| Crystal | Space group | Case | Functional | Remark | Result |
|---|---|---|---|---|---|
| gallium zinc oxide (amorphous, 2 Ga per 1 Zn) | - | metal atom (of those within 4 Å) whose 1s level changes most at interstitial H (charge +1) | LAK ΔSCF on r²SCAN geometries | not checked against measurements; a learned potential made the glass; without the cell's charged background, about 0.2 eV higher per unit of positive charge; some sites include a lasting rearrangement of the glass | average Ga 2p chemical shift at 19 gallium sites from the mean gallium binding energy in the defect-free film 0.21 eV; minimum Ga 2p core-level binding-energy shift over 19 Ga sites (relative to the Ga mean in the defect-free film) -0.47 eV; shift in Ga 2p core-electron binding energy (ΔCEBE) from the Ga average of the film without defects, maximum of 19 gallium sites 0.75 eV; Ga 2p ⟨ΔE_b⟩ over the 14 sites with bonds to 4 O (zero at the mean Ga binding energy of the film without defects) 0.25 eV; Ga 2p ⟨ΔE_b⟩ over the 4 sites with bonds to 5 O (zero at the mean Ga binding energy of the film without defects) 0.26 eV; average Zn 2p chemical shift at 13 zinc sites from the mean zinc binding energy in the defect-free film 0.25 eV |
| PtSSe-on-PtSe2 bilayer, with the PtSSe layer ordered S-Pt-Se upward, going from AbC AcB to AbC BaC stacking by sliding | - | sites labeled bottom to top, uppercase for anions and lowercase for cations, strained to the same lattice parameter | LDA | not checked against measurements | in-plane lattice parameter a 3.636 Å; change in the potential step ΔV = V(vacuum above) − V(vacuum below) -235.7 mV; switchable 2D sheet polarization (half the size of the change in dipole per area normal to the plane) 1.044 pC/m; sliding energy barrier from AbC BaC stacking 44.49 meV per unit cell; sliding barrier per area out of AbC BaC stacking 3.885 meV/Å²; sliding energy barrier from AbC AcB stacking 27.02 meV per unit cell |
| GaN(10-10) with each topmost Ga capped by one NH2 and each topmost N by one H | - | etch step *Ga + *NH + HF(g) + NH3(g) → *Ga-F + *NH-H + NH3(g) (HF splitting its H-F bond over Ga and NH, with NH3 as the proton's relay), A_cell = 0.99 nm² | r²SCAN+rVV10 | - | calculated thin-slab bandgap (before the etch step, surface states included) 2.56 eV |
| cation-anion co-doped ZrO2 (V on 12.5% of metal sites, N on 6.25% of anion sites) in the antipolar orthorhombic Pbca phase | - | fully relaxed, single Zr28V4O60N4 SQS | r2SCAN | not checked against measurements | min(a_pc, b_pc, c_pc) 5.005 Å; length of the middle pseudocubic axis 5.075 Å; max(a_pc, b_pc, c_pc) 5.228 Å |
| amorphous In-Ga-Zn-O (In:Ga:Zn = 4:1:1) | - | O atom (bonded to 3 In and 1 Zn; 3.29 Å from the defect) at an O vacancy holding one H (charge +1; as H on metal; the missing O was bonded to 3 In; nearest metals In at 2.1 Å, In at 2.2 Å, In at 2.2 Å, In at 3.0 Å and In at 3.5 Å) | r2SCAN | such values missed their lab check; a learned potential made the glass | C_Q (e²qQ/h) of ¹⁷O -2.86 MHz; asymmetry parameter of the nuclear quadrupole interaction 0.32 |
| gallium zinc oxide (amorphous, 5 Ga per 1 Zn) | - | Ga atom (bonded to 5 O; 2.51 Å from the defect) at interstitial H (charge -1; as a hydroxyl; nearest metals Zn at 2.5 Å, Ga at 2.5 Å, Zn at 2.6 Å, Ga at 2.8 Å and Ga at 3.0 Å) | r2SCAN | such values missed their lab check; a learned potential made the glass; metals trap two of the electrons | gallium-71 quadrupolar coupling C_Q 24.6 MHz; asymmetry parameter of the nuclear quadrupole interaction 0.24 |
| alpha-Al2O3 | R-3c | Cl on O's site next to F on O's site, in its lowest form at each charge | r2SCAN | its two charges lie on unlike sites or axes; not checked against measurements | trap level E_t − E_v (0/-2) 6.86 eV; pressure coefficient of the (0/-2) transition level relative to the valence band maximum 29 meV/GPa; linear pressure coefficient of E_CBM − ε(0/-2) 21 meV/GPa |
| gaseous Co(allyl)(CO)2 | - | name: (allyl)dicarbonylcobalt | CCSD(T)//ωB97X-D3(BJ) | not checked against measurements; a large triples correction | vertical ionization potential 7.38 eV |
| [In(C5H7O2)2(H2O)2]+ (solvent: water) | - | octahedral, singlet, ligand bound by 4 carbonyl O; ligand, in any protonation state: acetylacetonate | B3LYP-D4/C-PCM with 12 explicit outer waters | - | mean bond length from In to the ligand's carbonyl O 2.160 Å; mean In–O(aqua) distance 2.185 Å; number of hydrogen bonds accepted from the solute by outer-shell water molecules 4; number of H-bonds accepted from outer-shell waters 3 |
| zinc-blende GaAs | F-43m | S on As's site next to a vacancy of Ga, in its lowest form at each charge | r2SCAN | - | lowest principal value of the force dipole tensor at defect charge q = -2, Fermi level at the top of the valence band (positive when it dilates the crystal) -8.3 eV; intermediate principal value of the elastic dipole tensor (positive = expansive) for charge state -2, Fermi level at the VBM -8.3 eV; maximum eigenvalue of the elastic dipole tensor P_ij for q = -2 and E_F = E_VBM (positive = expansive) -6.2 eV |
| layered hexagonal ZnO alloyed with Mn (25% of the cation sublattice), flat layers imposed | - | fully relaxed, single Zn36Mn12O48 SQS | r2SCAN | not checked against measurements | lattice parameter a 3.467 Å; lattice constant c 4.473 Å |
| indium zinc oxide (amorphous, 1 In per 3 Zn) | - | O atom (bonded to 4 Zn; 2.65 Å from the defect) at interstitial H (charge -1; as a hydroxyl; nearest metals Zn at 2.5 Å, Zn at 2.6 Å, Zn at 2.7 Å, Zn at 2.7 Å and In at 2.9 Å) | r2SCAN | not checked against measurements; a learned potential made the glass; it may ionize in a larger cell; metals trap two of the electrons, and in HSE06 such forms are almost never as stable as charge +1; includes a lasting rearrangement of the glass; without the cell's charged background, about 0.2 eV higher per unit of positive charge; with the core hole its sign may differ | initial-state oxygen 1s core-electron binding energy minus its mean value in the film without defects -0.47 eV; initial-state oxygen 1s core-electron binding energy minus that of the same atom without the defect -0.10 eV |
| (110) surface of germanium with every outermost atom terminated by a single hydrogen atom | - | etch step (*Ge)(*GeH)2GeF + HF(g) + H2O(g) → (*GeH)2GeF2 + *GeH + H2O(g) (HF breaking the Ge-Ge back bond, with H2O as the proton's relay), A_cell = 1.36 nm² | r²SCAN+rVV10 | its k-points omit Γ, so the gap may be too wide | calculated thin-slab bandgap (before the etch step, surface states included) 2.13 eV; calculated HOMO–LUMO gap of the thin slab after the step (including surface states, any gaseous product removed) 2.14 eV |
| Mg3CdTe4 | P-43m, No. 215 | point defect Ti_i, ordered alloy, chemical potentials referenced to the elemental phases | rev-vdW-DF2 with HSE06 band edges | a lower state may be missing; not checked against measurements | midgap formation energy 1.62 eV; favored charge state for the Fermi level at the gap center 1 e |
| vitreous Al2SiO5 | - | one Ne atom, at rest in the deepest energy well of a single cell, centered 2.54 Å from the closest atom of the undisturbed matrix, with a closest contact of 2.61 Å between Ne and O | r²SCAN+rVV10 | a learned potential made the glass | Bader atomic charge Q(Ne) -0.04 e; max. atomic displ. (host atoms) 0.07 Å; glass strain energy 0.01 eV |
| bare rutile TiO2(110) | - | ordered monolayer of the carboxylic acid C19H38O2 (R-COOH → RCOO* + H*, R = octadecyl, H* on a surface anion), 5.23 molecules per nm², 2 per cell | rev-vdW-DF2 | sensitive to the slab's thickness; not every molecule is bonded to the surface; protons moved, so the layer isn't quite the equation's product | number of gauche defects in the tails 0 per cell; mean number of adsorbate–substrate bonds 1 per molecule; average O–Ti bond length (molecule–surface) 2.08 Å |
| two Cl-for-S substitutions on adjacent sites of one S plane in free-standing 2H-phase monolayer MoS2 | - | - | HSE06 | not checked against measurements | ΔH_f of the neutral defect from Cl2 gas and α-S 2.27 eV |
| hafnium(IV) silicate (HfSiO4) | I41/amd, No. 141 | (H_i + P_Si) complex, charge -1, spin 1/2, about C1 symmetry, nucleus: H with 1 P at 1.40 Å, part of the defect, 1.4 Å from the atom with the most spin | HSE06 | this charge is never the stable one | ¹H isotropic hyperfine coupling constant 94.8 MHz; axial component b of the ¹H hyperfine tensor (with A∥ = a + 2b) 7.01 MHz; ∫(ρ↑ − ρ↓) dV over the atom's Voronoi cell 0.085 electrons; net s-electron spin within the atom's projector augmented-wave sphere 0.023 electrons; local p-channel spin population (PAW-sphere projection) 0.001 electrons |
| 8-formula-unit perovskite CaTiO3 cell containing 1 In and 1 Ta in place of Ti atoms | - | lowest-energy configuration found, zero stress, space group P1, pseudocubic axes with a ≤ b ≤ c | PBEsol | not checked against measurements | lattice parameter a 3.831 Å; unit-cell dimension b 3.852 Å; lattice parameter c 3.864 Å; unit-cell volume per formula unit (V/Z) 57.01 Å^3; mean angle subtended at a shared anion by adjacent octahedral cations 151.2 deg; largest cell-angle deviation Δθ_max from 90° 1.4 deg |
| CH3OH(ads) → CH3O(ads) + H(ads) on Mo(321) at a Cl precoverage of 7.2 nm⁻² | - | slab cell with a surface area of 1.11 nm² | rev-vdW-DF2 | - | length of the breaking O-H bond in the transition state 1.30 Å; ν_imag of the transition state (magnitude, slab frozen) 1400 cm-1; net Bader charge of the adsorbate at the transition state -0.37 e; zero-point vibrational energy correction to the forward reaction barrier -0.18 eV |
| Ti on Zr's site in a stack of orthorhombic Hf0.5Zr0.5O2 between TiN(111) electrodes with 5.6 more O per nm² | - | 3.0 Å from the electrode's outer plane at interface 2, at a site bonded to 6 O, 6.3×10¹³ per cm² | r2SCAN | one site in one model; not checked against measurements | formation energy (E_F = electrode Fermi level, μ_Ti and μ_Zr from hcp Ti and hcp Zr) 0.87 eV |
| Si/Ti-terminated Ti5Si3(0001) with one Ti atom 3.8 Å below the surface replaced by Rh | - | - | rev-vdW-DF2 | - | z(Rh) − z(top atoms of clean surface) -3.84 Å; off-centre displacement of the rhodium atom 0.01 Å; shortest Rh–Si distance 2.54 Å; shortest Rh–Ti distance 2.57 Å; QTAIM charge of Rh -1.03 e; maximum host-atom displacement 0.09 Å |
| amorphous InGaZnO4 slab bearing 6.9 OH per square nanometer of surface | - | band of the bend of OH bonded to two Zn (mixed with the bend of OH bonded to Ga; the higher in wavenumber of 2 such; one mode per cell) at the reacting site before the step O-H* + O-SiH2(NEt2)* → (O)2SiH2* + HNEt2 (earlier: SiH2(NEt2)2 binds at O-H and loses NEt2 as HNEt2), 1.2 nm² per periodic cell | PBEsol | such values missed their lab check in r2SCAN+rVV10; one small patch, and a learned potential made the glass | ν̃_harm 930 cm-1 |
| the reaction Ti(CH3CH(CH3)O)4* → Ti(CH3CH(CH3)O)3(CH3C(CH3)O)* + H* on Si-terminated C54-TiSi2(111) precovered with 13.2 H per nm² | - | 1.82 nm² cell | r²SCAN+rVV10//rev-vdW-DF2 | the same calculation in rev-vdW-DF2 missed its lab check on clean surfaces' barriers; the layer has a lower arrangement that the search missed; the surface itself rearranges; the layer rearranges into a higher form than its reference, and a lower one may exist; the search may have missed a lower arrangement of the layer; may include a further rebuilding of the surface | transition-state energy referenced to the vapor-phase reactant -0.01 eV; TS energy shift, covered minus clean surface, gas-referenced 0.86 eV |